PBEsol on HSE06 geometries predicts that vanadium (V, which isn't a vacancy) on Hf's site in monoclinic HfO2 in P21/c (charge 0, spin 1/2, about C1 symmetry) has a spin population summed over all Hf atoms of 0.02 electrons, a spin population summed over all O atoms of 0.00 electrons and a spin population summed over all V atoms of 0.97 electrons.